TPSS predicts that tetragonal InGaBi2 (space group P-4m2) has a mean Fermi velocity of 6.359 10⁵ m/s.

GGA-PBE predicts that orthorhombic TaSiCSn (space group Pmm2) (-1.5% uniaxial strain along [001], other dimensions held) (remark: doubtful) has a mean Fermi velocity of 3.040 10⁵ m/s.

PBEsol+D3 predicts that trigonal InAlNSb (space group P3m1) (+4.5% shear strain between [11-20] and [1-100]) (remark: doubtful) has a mean Fermi velocity of 4.395 10⁵ m/s.

r²SCAN gives Sn3Al (space group P4/mmm) (on the lattice of In3Al) (remark: doubtful) a mean Fermi velocity of 10.75 10⁵ m/s.

GGA-PBE gives trigonal AgIn (space group P3m1) (-0.8% uniaxial strain along [0001]) a mean Fermi velocity of 9.306 10⁵ m/s.

LDA gives trigonal HgTiNSb (space group P3m1) a mean Fermi velocity of 2.234 10⁵ m/s.

r²SCAN gives L12 Pd3Fe (remark: doubtful) a mean Fermi velocity of 3.597 10⁵ m/s.

PBE+D3(BJ) gives tetragonal CdCuO2 (space group P4mm) (on the lattice of CdSnO2) a mean Fermi velocity of 5.192 10⁵ m/s.

GGA-PBEsol gives hexagonal Yb (space group P63/mmc) a mean Fermi velocity of 1.029 10⁵ m/s.

r²SCAN gives tetragonal Li2MgSn (space group P4/mmm) (remark: doubtful) a mean Fermi velocity of 10.33 10⁵ m/s.

GGA-PBEsol predicts that rhombohedral Ag (space group R-3m) (remark: doubtful) has a mean Fermi velocity of 12.93 10⁵ m/s.

LDA predicts that B2 TiCu has a mean Fermi velocity of 2.052 10⁵ m/s and a largest spin moment on one atom of 0.243 μB.